DFT results

Fe₂Co intermetallic (space group I4/mmm), at 4 GPa; DFT (PBEsol); volume 10.9 Å3/atom
ordered Mg₀.₈Zn₀.₂O (space group I4/mmm), +2.4% biaxial strain in the (001) plane; DFT (r2SCAN); calculated minimum direct band gap 4.310 eV
HfIrCu intermetallic (space group Cmcm), +0.8% biaxial strain in the (010) plane; HSE12+SOC; density of states within about 0.2 eV of the Fermi energy 0.375 states/eV per atom; E(ε) − E(0) 1.676 meV per atom; mean in-plane normal stress in the tension-positive convention 2.128 GPa
silver antimony selenide (AgSbSe₂) (space group Pnma); BLYP; calculated minimum direct band gap 0.979 eV
CsAsH₂ (space group Cm); DFT (r2SCAN); heat of formation -0.31 eV/atom
ordered ScSb₀.₅As₀.₅ (space group P4/mmm); DFT (PBEsol); speed of sound (longitudinal, polycrystalline) 5.121 km/s; v_t (polycrystal) 2.906 km/s; Debye temperature (elastic) 341.9 K
Y2H2SeS3 (space group Pm), -1.5% uniaxial strain along [010]; vdW-DF3-opt1; E(ε) − E(0) 1.198 meV per atom; uniaxial tensile stress (negative in compression) -1.157 GPa
ordered AuAlS₀.₅Se₁.₅ (space group C2); DFT (r2SCAN); ε(0) 9.7